{"formula": "copper", "sg": "Fm3̄m", "case": "randomly placed In atoms on Cu sites, 5.8 defects per 100 lattice sites", "xc": "GGA-PBEsol", "typical nearest-neighbor distance d(In–In) [Å]": 3.31, "typical interatomic distance from indium to the closest copper atom [Å]": 2.58, "typical nearest-neighbor distance d(Cu–Cu) [Å]": 2.48}